Relaxed structures from a DFT study of interstitial Li at the Ga core of the Lomer edge dislocation in GaP (F-43m)

They can include metastable forms and reference structures, such as a clean host or a free molecule. Learned potentials proposed many of the starting structures, and made any amorphous part.

The defect in the dipole's cell (Ga280LiP280, net moment 1 μB), relaxed in r2SCAN:
561
Lattice="19.1433 -19.3605 -1.9294 19.1434 19.3605 1.9258 0 0 15.4207" pbc="T T T"
Ga 19.16 -17.299 -0.002
P 17.368 -15.854 -0.002
P 21.178 -15.917 -0.002
Ga 19.659 -11.763 -0.001
Ga 23.49 -11.802 0
Ga 15.908 -11.669 -0.001
Ga 12.145 -11.51 -0.001
P 25.491 -10.464 -0.003
P 21.595 -10.382 -0.001
P 10.207 -10.255 -0.001
P 14.076 -10.26 -0.001
P 17.819 -10.332 -0.001
Ga 8.292 -6.419 0
Ga 12.122 -6.419 -0.001
Ga 15.877 -6.31 -0.001
Ga 19.602 -6.222 -0.001
Ga 23.462 -6.208 -0.002
Ga 27.386 -6.138 -0.002
Ga 31.315 -6.138 -0.003
P 10.207 -5.164 0
P 6.459 -5.024 -0.001
P 13.955 -5.024 -0.001
P 17.663 -4.842 -0.001
P 21.477 -4.828 -0.002
P 25.364 -4.774 -0.002
P 33.337 -4.774 -0.003
P 29.351 -4.68 -0.003
Ga 8.969 -1.22 0.026
Ga 11.445 -1.22 0.026
Ga 5.294 -0.801 0
Ga 15.12 -0.801 -0.001
Ga 1.451 -0.716 0.001
Ga 18.964 -0.716 -0.001
Ga 22.846 -0.669 -0.001
Ga 35.855 -0.669 -0.003
Ga 26.782 -0.581 -0.002
Ga 31.918 -0.581 -0.003
P 18.78 -18.645 1.926
Ga 17.588 -14.499 1.926
Ga 21.393 -14.55 1.926
P 23.404 -13.203 1.925
P 19.546 -13.129 1.926
P 15.835 -12.992 1.926
Ga 10.207 -8.966 1.927
Ga 14.07 -8.969 1.926
Ga 17.826 -8.994 1.926
Ga 21.604 -8.994 1.927
Ga 25.487 -9.031 1.925
P 8.272 -7.704 1.928
P 12.142 -7.704 1.927
P 15.947 -7.623 1.927
P 19.693 -7.589 1.927
P 23.536 -7.613 1.925
P 27.415 -7.576 1.925
Ga 10.207 -3.898 1.933
Ga 6.566 -3.713 1.923
Ga 13.848 -3.713 1.923
Ga 17.478 -3.485 1.927
Ga 21.299 -3.452 1.926
Ga 25.238 -3.372 1.926
Ga 33.463 -3.372 1.924
Ga 29.35 -3.241 1.925
P 8.457 -2.435 1.946
P 11.956 -2.435 1.945
P 4.909 -2.129 1.931
P 15.505 -2.129 1.93
P 19.293 -2.065 1.927
P 23.154 -2.034 1.926
P 35.547 -2.033 1.924
P 27.161 -1.928 1.925
P 31.54 -1.928 1.925
Ga 7.856 1.842 1.934
Ga 12.559 1.842 1.934
Ga 3.876 2.016 1.93
Ga 16.539 2.016 1.928
Ga 20.398 2.061 1.926
Ga 24.167 2.124 1.926
Ga 34.534 2.124 1.924
Ga 27.699 2.566 1.926
Ga 31 2.565 1.924
P 10.207 2.98 1.932
P 5.985 3.331 1.928
P 14.429 3.331 1.927
P 18.38 3.443 1.927
P 22.189 3.507 1.926
P 25.758 3.771 1.925
P 32.942 3.77 1.924
P 29.35 4.115 1.925
Ga 8.269 7.416 1.929
Ga 12.145 7.415 1.928
Ga 16.067 7.558 1.93
Ga 19.898 7.597 1.927
Ga 23.649 7.691 1.926
Ga 27.412 7.85 1.925
P 10.207 8.876 1.927
P 14.067 8.896 1.927
P 17.962 8.978 1.927
P 21.738 9.029 1.926
P 25.481 9.1 1.926
Ga 19.955 13.139 1.926
Ga 23.681 13.051 1.926
Ga 16.096 13.152 1.927
P 18.081 14.533 1.926
P 21.894 14.519 1.927
Ga 19.162 -17.298 3.853
P 17.369 -15.854 3.853
P 21.18 -15.917 3.853
Ga 19.66 -11.764 3.854
Ga 23.493 -11.806 3.853
Ga 15.909 -11.67 3.853
Ga 12.145 -11.51 3.854
P 25.491 -10.464 3.852
P 21.597 -10.384 3.853
P 10.207 -10.254 3.854
P 14.076 -10.261 3.854
P 17.82 -10.333 3.854
Ga 8.29 -6.417 3.855
Ga 12.124 -6.416 3.855
Ga 15.874 -6.306 3.853
Ga 19.601 -6.22 3.854
Ga 23.461 -6.208 3.853
Ga 27.386 -6.138 3.853
Ga 31.315 -6.139 3.852
P 10.207 -5.166 3.861
P 6.46 -5.018 3.853
P 13.954 -5.019 3.853
P 17.662 -4.84 3.855
P 21.476 -4.828 3.853
P 25.364 -4.774 3.853
P 33.337 -4.774 3.852
P 29.351 -4.68 3.853
Ga 8.998 -1.173 3.866
Ga 11.417 -1.173 3.866
Ga 5.313 -0.787 3.857
Ga 15.101 -0.787 3.856
Ga 1.457 -0.713 3.856
Ga 18.958 -0.713 3.854
Ga 22.844 -0.668 3.854
Ga 35.857 -0.668 3.852
Ga 26.781 -0.581 3.853
Ga 31.919 -0.581 3.852
P 7.419 0.519 3.855
P 12.995 0.519 3.855
P 3.512 0.669 3.856
P 16.902 0.669 3.854
P 20.778 0.715 3.854
P 24.656 0.797 3.853
P 34.045 0.797 3.852
P 28.231 1.289 3.853
P 30.469 1.289 3.852
Ga 10.207 4.456 3.859
Ga 6.15 4.718 3.857
Ga 14.264 4.718 3.856
Ga 18.165 4.811 3.855
Ga 21.969 4.861 3.853
Ga 25.658 5.09 3.853
Ga 33.042 5.09 3.852
Ga 29.35 5.359 3.852
P 8.247 5.967 3.855
P 12.167 5.967 3.854
P 16.154 6.157 3.854
P 20.011 6.232 3.854
P 23.721 6.369 3.853
P 27.418 6.57 3.853
P 31.282 6.57 3.852
Ga 10.207 10.323 3.855
Ga 14.071 10.329 3.855
Ga 17.953 10.366 3.855
Ga 21.731 10.367 3.854
Ga 25.488 10.391 3.853
P 16.021 11.747 3.854
P 23.611 11.738 3.853
P 12.142 11.784 3.854
P 19.864 11.771 3.855
Ga 18.258 15.908 3.854
Ga 22.079 15.875 3.854
P 20.264 17.296 3.855
P 18.78 -18.645 5.78
Ga 17.588 -14.499 5.781
Ga 21.393 -14.55 5.78
P 23.404 -13.203 5.78
P 19.546 -13.129 5.781
P 15.835 -12.992 5.781
Ga 10.207 -8.965 5.782
Ga 14.07 -8.969 5.781
Ga 17.825 -8.992 5.781
Ga 21.604 -8.994 5.78
Ga 25.487 -9.031 5.78
P 8.271 -7.705 5.782
P 12.143 -7.705 5.781
P 15.945 -7.621 5.781
P 19.693 -7.589 5.78
P 23.536 -7.613 5.78
P 27.416 -7.576 5.78
Ga 10.207 -3.878 5.782
Ga 6.571 -3.711 5.782
Ga 13.844 -3.712 5.782
Ga 17.475 -3.482 5.781
Ga 21.298 -3.451 5.78
Ga 25.238 -3.372 5.781
Ga 33.463 -3.372 5.779
Ga 29.351 -3.24 5.78
P 8.45 -2.427 5.781
P 11.964 -2.427 5.782
P 4.912 -2.127 5.782
P 15.502 -2.127 5.781
P 19.292 -2.064 5.781
P 23.154 -2.033 5.781
P 35.547 -2.033 5.779
P 27.16 -1.928 5.78
P 31.54 -1.928 5.78
Ga 7.856 1.84 5.782
Ga 12.558 1.84 5.782
Ga 3.879 2.017 5.783
Ga 16.536 2.017 5.781
Ga 20.396 2.062 5.781
Ga 24.166 2.124 5.781
Ga 34.535 2.124 5.779
Ga 27.699 2.566 5.781
Ga 31 2.565 5.779
P 10.207 2.984 5.782
P 5.987 3.332 5.782
P 14.428 3.332 5.782
P 18.378 3.443 5.782
P 22.188 3.506 5.781
P 25.757 3.77 5.78
P 32.943 3.77 5.78
P 29.35 4.115 5.78
Ga 8.269 7.416 5.782
Ga 12.146 7.415 5.782
Ga 16.065 7.554 5.782
Ga 19.898 7.597 5.781
Ga 23.648 7.691 5.781
Ga 27.412 7.85 5.78
P 10.207 8.876 5.782
P 14.067 8.896 5.782
P 17.96 8.976 5.781
P 21.738 9.028 5.781
P 25.481 9.1 5.78
Ga 19.957 13.141 5.782
Ga 23.683 13.054 5.78
Ga 16.097 13.153 5.782
P 18.081 14.533 5.782
P 21.895 14.52 5.782
Ga 19.16 -17.299 7.708
P 17.368 -15.854 7.708
P 21.178 -15.917 7.707
Ga 19.659 -11.763 7.707
Ga 23.49 -11.802 7.705
Ga 15.908 -11.67 7.708
Ga 12.145 -11.51 7.709
P 25.491 -10.464 7.708
P 21.595 -10.382 7.707
P 10.207 -10.254 7.709
P 14.076 -10.26 7.709
P 17.819 -10.332 7.708
Ga 8.29 -6.417 7.709
Ga 12.123 -6.417 7.708
Ga 15.874 -6.307 7.71
Ga 19.601 -6.221 7.708
Ga 23.461 -6.208 7.708
Ga 27.386 -6.138 7.708
Ga 31.315 -6.138 7.707
P 10.207 -5.166 7.703
P 6.46 -5.019 7.71
P 13.954 -5.019 7.71
P 17.662 -4.84 7.707
P 21.476 -4.828 7.708
P 25.364 -4.774 7.708
P 33.337 -4.774 7.707
P 29.351 -4.68 7.708
Ga 8.998 -1.173 7.696
Ga 11.417 -1.174 7.697
Ga 5.313 -0.787 7.707
Ga 15.101 -0.787 7.706
Ga 1.457 -0.713 7.71
Ga 18.958 -0.713 7.708
Ga 22.844 -0.668 7.708
Ga 35.857 -0.668 7.706
Ga 26.781 -0.581 7.708
Ga 31.919 -0.581 7.707
P 7.419 0.518 7.708
P 12.995 0.518 7.708
P 3.512 0.669 7.71
P 16.902 0.669 7.708
P 20.778 0.715 7.709
P 24.656 0.797 7.708
P 34.045 0.797 7.707
P 28.231 1.289 7.708
P 30.469 1.289 7.707
Ga 10.207 4.456 7.704
Ga 6.15 4.718 7.708
Ga 14.264 4.718 7.707
Ga 18.165 4.81 7.708
Ga 21.969 4.861 7.708
Ga 25.658 5.09 7.708
Ga 33.042 5.09 7.707
Ga 29.35 5.359 7.707
P 8.247 5.966 7.709
P 12.167 5.966 7.709
P 16.153 6.157 7.71
P 20.011 6.231 7.708
P 23.721 6.369 7.708
P 27.418 6.57 7.708
P 31.282 6.57 7.707
Ga 10.207 10.323 7.709
Ga 14.071 10.329 7.709
Ga 17.953 10.367 7.708
Ga 21.733 10.369 7.708
Ga 25.487 10.391 7.708
P 16.021 11.747 7.709
P 23.612 11.74 7.708
P 12.142 11.784 7.71
P 19.864 11.772 7.708
Ga 18.26 15.909 7.709
Ga 22.082 15.879 7.708
P 20.265 17.297 7.709
P 18.777 -18.645 9.635
Ga 17.587 -14.499 9.636
Ga 21.389 -14.549 9.633
P 23.399 -13.197 9.633
P 19.544 -13.128 9.635
P 15.834 -12.992 9.636
Ga 10.207 -8.966 9.636
Ga 14.07 -8.969 9.636
Ga 17.826 -8.994 9.636
Ga 21.605 -8.994 9.635
Ga 25.487 -9.031 9.635
P 8.272 -7.705 9.636
P 12.142 -7.705 9.636
P 15.946 -7.623 9.636
P 19.693 -7.589 9.635
P 23.536 -7.613 9.635
P 27.415 -7.576 9.635
Ga 10.207 -3.898 9.631
Ga 6.566 -3.714 9.64
Ga 13.848 -3.714 9.64
Ga 17.478 -3.485 9.635
Ga 21.299 -3.452 9.635
Ga 25.238 -3.372 9.636
Ga 33.463 -3.372 9.634
Ga 29.35 -3.241 9.635
P 8.457 -2.436 9.616
P 11.957 -2.436 9.617
P 4.909 -2.129 9.633
P 15.505 -2.129 9.632
P 19.293 -2.065 9.635
P 23.154 -2.034 9.636
P 35.547 -2.033 9.634
P 27.161 -1.928 9.635
P 31.54 -1.928 9.635
Ga 7.856 1.841 9.63
Ga 12.559 1.841 9.629
Ga 3.876 2.016 9.635
Ga 16.539 2.016 9.634
Ga 20.397 2.061 9.636
Ga 24.166 2.123 9.636
Ga 34.534 2.124 9.634
Ga 27.699 2.566 9.636
Ga 31 2.565 9.634
P 10.207 2.979 9.631
P 5.985 3.33 9.636
P 14.429 3.33 9.636
P 18.379 3.443 9.636
P 22.189 3.506 9.636
P 25.758 3.77 9.636
P 32.942 3.77 9.635
P 29.35 4.115 9.635
Ga 8.269 7.415 9.635
Ga 12.145 7.415 9.636
Ga 16.067 7.558 9.634
Ga 19.899 7.598 9.635
Ga 23.648 7.691 9.636
Ga 27.412 7.851 9.635
P 10.207 8.876 9.637
P 14.066 8.896 9.637
P 17.962 8.978 9.635
P 21.738 9.029 9.635
P 25.481 9.1 9.635
Ga 19.956 13.14 9.636
Ga 23.683 13.054 9.636
Ga 16.097 13.153 9.636
P 18.081 14.533 9.636
P 21.895 14.52 9.635
Ga 8.968 -1.222 11.535
Ga 11.445 -1.221 11.537
Ga 14.27 4.729 11.55
Ga 19.151 -17.299 11.563
P 17.363 -15.853 11.564
P 21.162 -15.912 11.563
Ga 19.659 -11.764 11.564
Ga 23.492 -11.803 11.563
Ga 15.908 -11.67 11.564
Ga 12.145 -11.51 11.564
P 25.492 -10.464 11.563
P 21.596 -10.383 11.563
P 10.207 -10.255 11.564
P 14.076 -10.26 11.564
P 17.819 -10.333 11.564
Ga 8.292 -6.42 11.564
Ga 12.122 -6.42 11.564
Ga 15.877 -6.31 11.564
Ga 19.602 -6.222 11.563
Ga 23.462 -6.208 11.563
Ga 27.386 -6.138 11.563
Ga 31.315 -6.139 11.563
P 10.207 -5.165 11.563
P 6.459 -5.024 11.565
P 13.955 -5.024 11.564
P 17.663 -4.842 11.562
P 21.477 -4.828 11.563
P 25.364 -4.774 11.563
P 33.337 -4.774 11.562
P 29.351 -4.68 11.563
Ga 5.294 -0.801 11.564
Ga 15.12 -0.8 11.563
Ga 1.451 -0.716 11.564
Ga 18.964 -0.716 11.563
Ga 22.846 -0.669 11.563
Ga 35.855 -0.668 11.561
Ga 26.782 -0.582 11.563
Ga 31.918 -0.581 11.562
P 7.411 0.509 11.559
P 13.003 0.509 11.558
P 3.506 0.668 11.563
P 16.908 0.668 11.561
P 20.781 0.715 11.563
P 24.657 0.797 11.563
P 34.044 0.797 11.562
P 28.231 1.289 11.564
P 30.469 1.289 11.562
Ga 10.207 4.447 11.551
Ga 6.144 4.73 11.55
Ga 18.169 4.811 11.562
Ga 21.97 4.862 11.563
Ga 25.659 5.09 11.563
Ga 33.041 5.09 11.562
Ga 29.35 5.359 11.562
P 8.248 5.964 11.565
P 12.166 5.964 11.565
P 16.159 6.163 11.562
P 20.013 6.233 11.563
P 23.722 6.369 11.563
P 27.419 6.57 11.563
P 31.282 6.571 11.562
Ga 10.207 10.323 11.564
Ga 14.071 10.329 11.564
Ga 17.953 10.366 11.563
Ga 21.731 10.367 11.563
Ga 25.488 10.391 11.563
P 16.021 11.747 11.564
P 23.611 11.738 11.563
P 12.142 11.784 11.565
P 19.864 11.771 11.563
Ga 18.259 15.908 11.563
Ga 22.079 15.875 11.562
P 20.264 17.296 11.562
P 18.777 -18.645 13.491
Ga 17.587 -14.499 13.492
Ga 21.389 -14.549 13.493
P 23.398 -13.197 13.493
P 19.544 -13.128 13.492
P 15.834 -12.992 13.492
Ga 10.207 -8.968 13.492
Ga 14.07 -8.97 13.492
Ga 17.826 -8.994 13.492
Ga 21.605 -8.994 13.491
Ga 25.487 -9.031 13.491
P 8.272 -7.705 13.492
P 12.141 -7.705 13.492
P 15.947 -7.623 13.492
P 19.693 -7.589 13.491
P 23.536 -7.613 13.491
P 27.416 -7.576 13.49
Ga 10.207 -3.894 13.492
Ga 6.563 -3.72 13.493
Ga 13.852 -3.72 13.492
Ga 17.482 -3.489 13.491
Ga 21.3 -3.453 13.491
Ga 25.239 -3.372 13.491
Ga 33.463 -3.373 13.49
Ga 29.351 -3.241 13.49
P 8.451 -2.436 13.492
P 11.963 -2.436 13.492
P 4.906 -2.134 13.492
P 15.508 -2.134 13.491
P 19.294 -2.065 13.491
P 23.155 -2.034 13.491
P 35.546 -2.033 13.489
P 27.161 -1.928 13.491
P 31.54 -1.928 13.49
Li 10.197 0.34 13.494
Ga 12.698 1.85 13.492
Ga 7.717 1.852 13.492
Ga 3.844 2.01 13.493
Ga 16.57 2.01 13.491
Ga 20.406 2.061 13.492
Ga 24.17 2.123 13.491
Ga 34.531 2.124 13.49
Ga 27.7 2.566 13.491
Ga 31 2.565 13.489
P 10.207 2.983 13.492
P 5.928 3.365 13.493
P 14.485 3.364 13.492
P 18.395 3.448 13.492
P 22.194 3.508 13.491
P 25.759 3.771 13.491
P 32.941 3.771 13.49
P 29.35 4.115 13.49
Ga 8.27 7.415 13.492
Ga 12.145 7.415 13.492
Ga 16.066 7.557 13.492
Ga 19.898 7.597 13.491
Ga 23.649 7.691 13.491
Ga 27.412 7.85 13.49
P 10.207 8.875 13.492
P 14.066 8.896 13.492
P 17.962 8.977 13.491
P 21.738 9.028 13.491
P 25.481 9.1 13.491
Ga 19.955 13.139 13.491
Ga 23.681 13.051 13.491
Ga 16.096 13.153 13.492
P 18.081 14.533 13.491
P 21.894 14.519 13.49
P 7.411 0.51 15.426
P 13.003 0.51 15.426
P 3.506 0.668 15.423
P 16.908 0.668 15.421
P 20.781 0.715 15.42
P 24.657 0.797 15.419
P 34.044 0.797 15.418
P 28.231 1.289 15.419
P 30.469 1.289 15.417
Ga 10.207 4.449 15.434
Ga 6.144 4.73 15.435
Ga 14.271 4.729 15.434
Ga 18.169 4.811 15.422
Ga 21.97 4.862 15.419
Ga 25.659 5.09 15.418
Ga 33.041 5.09 15.418
Ga 29.35 5.359 15.418
P 8.248 5.965 15.419
P 12.166 5.965 15.419
P 16.159 6.163 15.422
P 20.013 6.233 15.419
P 23.722 6.369 15.419
P 27.419 6.57 15.418
P 31.282 6.57 15.418
Ga 10.207 10.323 15.42
Ga 14.071 10.329 15.42
Ga 17.953 10.366 15.419
Ga 21.731 10.367 15.419
Ga 25.488 10.391 15.418
P 16.021 11.747 15.419
P 23.611 11.738 15.418
P 12.142 11.784 15.42
P 19.864 11.771 15.419
Ga 18.257 15.908 15.419
Ga 22.075 15.871 15.419
P 20.263 17.295 15.419
